Sn-doped Σ9 (114)[1-10] symmetric tilt grain boundary in bcc Mo (Γ = 1/0.84 atoms/nm²) was studied in PBEsol (remark: only its sign in r2SCAN was checked against measurements), where its change in Griffith work of interfacial separation per solute atom (Rice-Wang, negative if embrittling), solute kept at the site where cleavage finds it equals -1.25 eV.

Within RPBE, As substituting for Si at the (114)[1-10] symmetric tilt grain boundary in C11b MoSi2 (one solute atom per 0.81 nm²) (remark: not checked against measurements; the fracture surfaces are metastable) is found to have a change in Griffith work of interfacial separation per solute atom (Rice-Wang, negative if embrittling), solute kept at the site where cleavage finds it of -0.44 eV.

grain-boundary Ag in fcc Cu, S11 (113)[1-10] symmetric tilt boundary (Γ = 1/0.85 atoms/nm²) was studied in r2SCAN (remark: only its sign was checked against measurements), where its Δ(2γ_int) per solute atom in the Rice-Wang model, solute at its most stable site on either fracture surface (negative = embrittling) equals -0.51 eV and its change in work of separation per area, solute in the most favourable surface site on either side of the fracture equals -0.10 J m-2.

Within RPBE, interfacial B in the Mo(110)/Ta-TaN(0001) coincidence interface (Ta-terminated TaN, WC structure type) (A = 1.05 nm² per solute, coincidence lattice of 15:14 surface meshes, azimuthal rotation 0.4°, TaN strained by 1.4% and -0.7%) (remark: the same calculation in r2SCAN missed its lab check; an idealized interface, with no sites tried inside the TaN) is found to have a Rice-Wang change in cleavage work per impurity atom (negative when embrittling), impurity left on the Mo side of the cleaved interface of 0.27 eV.